Task: estimate the r2SCAN+U result for MoCl3 (P-31m).
Answer: net magnetization 0.0 Bohr magnetons per atom

Q: What does PBE give for Y2RbF7 (Fd-3m, no. 227)?
A: The net magnetization is 0.0 Bohr magnetons per atom.

Q: What does r2SCAN give for Ga2Pd2VTi (P63/mmc, no. 194)?
A: The net magnetization is 0.0 Bohr magnetons per atom.

Task: estimate the r2SCAN result for CaGe2O5 (P-1, no. 2).
Answer: net magnetization 0.0 Bohr magnetons per atom

Task: estimate the r2SCAN+rVV10 result for Mn2ZnCs2S4 (P42/nnm, no. 134).
Answer: net magnetization 0.0 Bohr magnetons per atom

Task: estimate the r2SCAN+U+rVV10 result for CoCa2O2Br2 (Cmce, no. 64).
Answer: net magnetization 0.0 Bohr magnetons per atom

Task: estimate the r2SCAN result for Tc2Ti (I4/mmm, no. 139).
Answer: net magnetization 0.0 Bohr magnetons per atom

Q: What does r2SCAN+rVV10 give for dwornikite (NiSO4·H2O)?
A: The net magnetization is 0.0 Bohr magnetons per atom.